Calculated properties

## gas-phase dissociative electron attachment e⁻ + ScCl2(OiPr) → ScCl(OiPr) + Cl⁻
CCSD(T)//ωB97X-D3(BJ) results
remark: not checked against measurements
thermochemical threshold energy at 0 K: 1.79 eV

## gas-phase dissociative ionization e⁻ + CrO2(OEt)2 → CrO(OEt)2 + O⁺ + 2 e⁻
B2GP-PLYP-D3(BJ)//ωB97X-D3(BJ) results
remark: not checked against measurements; the double hybrid and the other functionals disagree; spin-contaminated
thermochemical threshold energy at 0 K: 20.12 eV

## the gas-phase dissociative ionization e⁻ + SeH(OSiMe3) → SeH⁺ + OSiMe3 + 2 e⁻
PBE0-D3(BJ)//ωB97X-D3(BJ) results
remark: not checked against measurements
thermochemical threshold energy at 0 K: 12.37 eV

## gas-phase dissociative ionization e⁻ + MoCl(NCMe)2 → MoCl(NCMe)⁺ + MeCN + 2 e⁻, NCMe: acetonitrile
ωB97M-V//ωB97X-D3(BJ) results
remark: not checked against measurements; unsure, as CCSD(T) disagrees
thermochemical threshold energy at 0 K: 8.41 eV

## gas-phase dissociative electron attachment e⁻ + MnCp(CO)2(NCMe) → MnCp(CO)2⁻ + MeCN, NCMe: acetonitrile
PBE0-D3(BJ)//ωB97X-D3(BJ) results
remark: not checked against measurements; the double hybrid and the other functionals disagree
thermochemical threshold energy at 0 K: -0.24 eV

## gas-phase dissociative ionization e⁻ + ScCl2(OtBu) → ScCl(OtBu) + Cl⁺ + 2 e⁻
B2GP-PLYP-D3(BJ)//ωB97X-D3(BJ) results
remark: not checked against measurements
thermochemical threshold energy at 0 K: 18.17 eV

## gas-phase dissociative ionization e⁻ + LaH(OEt)2 → La(OEt)2⁺ + H + 2 e⁻
CCSD(T)//ωB97X-D3(BJ) results
remark: not checked against measurements
thermochemical threshold energy at 0 K: 7.50 eV

## gas-phase ion-pair formation e⁻ + IrCp(vtms)(CO) → IrCp(CO)⁻ + SiMe3(vinyl)⁺ + e⁻, vtms: vinyltrimethylsilane
B2GP-PLYP-D3(BJ)//ωB97X-D3(BJ) results
remark: not checked against measurements
thermochemical threshold energy at 0 K: 10.39 eV

## gas-phase dissociative electron attachment e⁻ + MnEt(CO)5 → MnEt(CO)4⁻ (rearranged) + CO
ωB97M-V//ωB97X-D3(BJ) results
remark: not checked against measurements
thermochemical threshold energy at 0 K: -0.41 eV

## ZrF₃(CO) + F⁻ channel of DEA to gaseous ZrF₄(CO)
CCSD(T)//ωB97X-D3(BJ) results
remark: not checked against measurements
thermochemical threshold energy at 0 K: 3.31 eV

## gas-phase dissociative electron attachment e⁻ + La(NMe2)2(OH) → La(NMe2)2⁻ + OH
ωB97M-V//ωB97X-D3(BJ) results
remark: not checked against measurements
thermochemical threshold energy at 0 K: 4.68 eV

## the gas-phase dissociative ionization e⁻ + InCl2(hmds) → InCl(hmds)⁺ + Cl + 2 e⁻, hmds: bis(trimethylsilyl)amido
ωB97M-V//ωB97X-D3(BJ) results
remark: not checked against measurements
thermochemical threshold energy at 0 K: 10.53 eV